Simulation summary

When rhombohedral La<sub>4</sub>Ba<sub>3</sub>O<sub>9</sub> [No. 146] is calculated with DFT (PBEsol), the elastic stiffness c44 is 23.88 GPa, the ν (Hill average) is 0.354, the longitudinal sound speed in the polycrystalline material is 4.786 km/s, the transverse wave speed c<sub>T</sub> in a polycrystalline solid is 2.277 km/s and the θ<sub>D</sub>^el is 284.5 K.

When tetragonal Co<sub>4</sub>TiGe<sub>3</sub> [No. 139] is calculated with r2SCAN meta-GGA (remark: doubtful), the elastic stiffness c44 is 34.75 GPa, the ν (Hill average) is 0.370, the longitudinal sound speed in the polycrystalline material is 5.446 km/s, the transverse wave speed c<sub>T</sub> in a polycrystalline solid is 2.475 km/s and the θ<sub>D</sub>^el is 360.9 K.

When tetragonal Pd<sub>4</sub>GeSi [No. 123] is calculated with HSE06 hybrid DFT, the elastic stiffness c44 is 33.88 GPa, the ν (Hill average) is 0.383, the longitudinal sound speed in the polycrystalline material is 4.841 km/s, the transverse wave speed c<sub>T</sub> in a polycrystalline solid is 2.111 km/s and the θ<sub>D</sub>^el is 282.7 K.

When tetragonal Ga<sub>2</sub>Ni<sub>2</sub>Ba [No. 139] is calculated with SevenNet-0 (machine-learned potential), the elastic stiffness c44 is 34.80 GPa, the ν (Hill average) is 0.359, the longitudinal sound speed in the polycrystalline material is 3.489 km/s, the transverse wave speed c<sub>T</sub> in a polycrystalline solid is 1.634 km/s and the θ<sub>D</sub>^el is 204.2 K.

When Ca2CuB [R3m] is calculated with SevenNet-l3i5 (machine-learned potential), the elastic stiffness c44 is 4.32 GPa and the ν (Hill average) is 0.287.

We ran PET-OMat-S (machine-learned potential) on tetragonal AgPtLa<sub>2</sub> [No. 123] and found that its elastic stiffness c44 is 5.77 GPa, its ν (Hill average) is 0.419, its longitudinal sound speed in the polycrystalline material is 2.820 km/s, its transverse wave speed c<sub>T</sub> in a polycrystalline solid is 1.053 km/s and its θ<sub>D</sub>^el is 119.5 K.

When trigonal Al<sub>3</sub>GaN<sub>2</sub>P<sub>2</sub> [No. 156] is calculated with MACE-MPA-0 (machine-learned potential), the elastic stiffness c44 is 39.37 GPa, the ν (Hill average) is 0.309, the Vickers hardness (empirical model) is 6.533 GPa, the longitudinal sound speed in the polycrystalline material is 6.982 km/s, the transverse wave speed c<sub>T</sub> in a polycrystalline solid is 3.670 km/s and the θ<sub>D</sub>^el is 489.6 K.

When NbRh2Al [P4/mmm] is calculated with PET-OMAD-S (machine-learned potential), the elastic stiffness c44 is 111.9 GPa, the ν (Hill average) is 0.295, the longitudinal sound speed in the polycrystalline material is 5.934 km/s, the transverse wave speed c<sub>T</sub> in a polycrystalline solid is 3.200 km/s and the θ<sub>D</sub>^el is 438.7 K.

We ran N12 on cubic AlCuPtIr [No. 216] and found that its elastic stiffness c44 is 114.5 GPa, its ν (Hill average) is 0.346, its longitudinal sound speed in the polycrystalline material is 4.673 km/s, its transverse wave speed c<sub>T</sub> in a polycrystalline solid is 2.270 km/s and its θ<sub>D</sub>^el is 320.2 K.

When tetragonal TiV<sub>4</sub>C<sub>4</sub> [No. 87] is calculated with GFN1-xTB (tight binding), the elastic stiffness c44 is 81.98 GPa, the ν (Hill average) is 0.299, the longitudinal sound speed in the polycrystalline material is 7.410 km/s, the transverse wave speed c<sub>T</sub> in a polycrystalline solid is 3.969 km/s and the θ<sub>D</sub>^el is 621.7 K.

When trigonal AlCo<sub>2</sub>Si<sub>2</sub> [No. 164] is calculated with PET-OMAD-S (machine-learned potential), the elastic stiffness c44 is 83.75 GPa, the ν (Hill average) is 0.257, the longitudinal sound speed in the polycrystalline material is 7.562 km/s, the transverse wave speed c<sub>T</sub> in a polycrystalline solid is 4.324 km/s and the θ<sub>D</sub>^el is 624.1 K.

When rhombohedral FeNaS<sub>3</sub> [No. 148] is calculated with r2SCAN meta-GGA, the elastic stiffness c44 is 8.34 GPa, the ν (Hill average) is 0.377, the longitudinal sound speed in the polycrystalline material is 4.414 km/s, the transverse wave speed c<sub>T</sub> in a polycrystalline solid is 1.962 km/s and the θ<sub>D</sub>^el is 246.6 K.

We ran PET-OMAD-S (machine-learned potential) on tetragonal Zn<sub>5</sub>S<sub>2</sub>Te<sub>3</sub> [No. 119] and found that its elastic stiffness c44 is 34.99 GPa, its ν (Hill average) is 0.299, its longitudinal sound speed in the polycrystalline material is 4.160 km/s, its transverse wave speed c<sub>T</sub> in a polycrystalline solid is 2.227 km/s and its θ<sub>D</sub>^el is 255.9 K.

When tetragonal AlTiSc<sub>2</sub>N [No. 123] is calculated with MACE-MPA-0 (machine-learned potential), the elastic stiffness c44 is 103.4 GPa, the ν (Hill average) is 0.201, the longitudinal sound speed in the polycrystalline material is 7.924 km/s, the transverse wave speed c<sub>T</sub> in a polycrystalline solid is 4.846 km/s and the θ<sub>D</sub>^el is 629.7 K.

We ran DFT (PBEsol) on rhombohedral Zn<sub>2</sub>Li<sub>2</sub>PSb [No. 160] and found that its elastic stiffness c44 is 36.44 GPa, its ν (Hill average) is 0.237, its longitudinal sound speed in the polycrystalline material is 4.764 km/s, its transverse wave speed c<sub>T</sub> in a polycrystalline solid is 2.797 km/s and its θ<sub>D</sub>^el is 352.4 K.

We ran PET-OMat-S (machine-learned potential) on TiPtRu2 [P4/mmm] and found that its elastic stiffness c44 is 164.2 GPa, its ν (Hill average) is 0.281, its longitudinal sound speed in the polycrystalline material is 5.612 km/s, its transverse wave speed c<sub>T</sub> in a polycrystalline solid is 3.099 km/s and its θ<sub>D</sub>^el is 421.3 K.

When tetragonal Zn<sub>2</sub>CdHgTe<sub>4</sub> [No. 115] is calculated with PET-OMat-S (machine-learned potential), the elastic stiffness c44 is 24.23 GPa, the ν (Hill average) is 0.304, the longitudinal sound speed in the polycrystalline material is 3.170 km/s, the transverse wave speed c<sub>T</sub> in a polycrystalline solid is 1.681 km/s and the θ<sub>D</sub>^el is 174.5 K.

We ran PET-OMAD-S+D3(BJ) (machine-learned potential) on rhombohedral YLiSSe [No. 160] and found that its elastic stiffness c44 is 29.48 GPa, its ν (Hill average) is 0.235, its longitudinal sound speed in the polycrystalline material is 4.777 km/s, its transverse wave speed c<sub>T</sub> in a polycrystalline solid is 2.811 km/s and its θ<sub>D</sub>^el is 342.7 K.

When Rb2TeCl6 [I4/m] is calculated with DFT-LDA, the elastic stiffness c44 is 11.22 GPa, the highest Gamma-point phonon wavenumber of the calculated cell is 295.0 1/cm, the ν (Hill average) is 0.314, the longitudinal sound speed in the polycrystalline material is 3.149 km/s, the transverse wave speed c<sub>T</sub> in a polycrystalline solid is 1.639 km/s and the θ<sub>D</sub>^el is 181.9 K.

When trigonal TaSi<sub>5</sub>C<sub>6</sub> [No. 156] is calculated with GFN1-xTB (tight binding) (remark: doubtful: the cell is unstable against strain in DFT), the elastic stiffness c44 is 74.57 GPa, the ν (Hill average) is 0.271, the longitudinal sound speed in the polycrystalline material is 8.336 km/s, the transverse wave speed c<sub>T</sub> in a polycrystalline solid is 4.672 km/s and the θ<sub>D</sub>^el is 681.8 K.

When Ni2AgGe [P4/mmm] is calculated with MACE-MPA-0 (machine-learned potential), the elastic stiffness c44 is 75.67 GPa, the ν (Hill average) is 0.362, the longitudinal sound speed in the polycrystalline material is 4.698 km/s, the transverse wave speed c<sub>T</sub> in a polycrystalline solid is 2.186 km/s and the θ<sub>D</sub>^el is 309.2 K.

We ran SevenNet-0 (machine-learned potential) on tetragonal Ca<sub>2</sub>Ba<sub>2</sub>As<sub>2</sub>O [No. 139] and found that its elastic stiffness c44 is 18.11 GPa, its ν (Hill average) is 0.276, its longitudinal sound speed in the polycrystalline material is 3.895 km/s, its transverse wave speed c<sub>T</sub> in a polycrystalline solid is 2.168 km/s and its θ<sub>D</sub>^el is 238.6 K.

When rhombohedral Cd<sub>5</sub>SSe<sub>4</sub> [No. 160] is calculated with SevenNet-l3i5+D3(BJ) (machine-learned potential), the elastic stiffness c44 is 10.95 GPa, the ν (Hill average) is 0.385, the longitudinal sound speed in the polycrystalline material is 3.542 km/s, the transverse wave speed c<sub>T</sub> in a polycrystalline solid is 1.532 km/s and the θ<sub>D</sub>^el is 169.7 K.

When rhombohedral Cd<sub>5</sub>S<sub>3</sub>SeTe [No. 160] is calculated with Stillinger-Weber (force field), the elastic stiffness c44 is 30.35 GPa, the ν (Hill average) is 0.255, the longitudinal sound speed in the polycrystalline material is 4.307 km/s, the transverse wave speed c<sub>T</sub> in a polycrystalline solid is 2.470 km/s and the θ<sub>D</sub>^el is 272.1 K.